Calculated properties

formula  case  theory  remark  result
amorphous InGaZnO4 of low density (5.24 g/cm³)  O atom (bonded to 1 In and 3 Zn; 3.60 Å from the defect) at an O vacancy (charge +2; the missing O was bonded to 2 In and 2 Zn; nearest metals Zn at 2.3 Å, Zn at 3.1 Å, In at 3.1 Å and In at 3.2 Å)  r2SCAN  not checked against measurements; a learned potential made the glass; without the cell's charged background, about 0.2 eV higher per unit of positive charge; with the core hole its sign may differ  initial-state contribution to the O 1s binding energy shift from the average over O atoms in the defect-free film 0.24 eV; initial-state chemical shift of the O 1s XPS binding energy from the same atom's defect-free value -0.56 eV
Al_3 cluster on the clean W-terminated WC(0001) surface  most favorable adsorption geometry found, cluster unreacted with the surface  RPBE  the same calculation in r2SCAN+rVV10 missed its lab check  energy released per atom when isolated adatoms aggregate into the cluster (positive if exothermic) 0.78 eV; single-atom removal energy, referenced to an isolated adatom on the surface 1.49 eV; formation energy per atom relative to the bulk metal -0.40 eV; cohesive energy per atom of the adsorbed cluster, including its bonding to the surface, vs. free atoms (positive = bound) 3.56 eV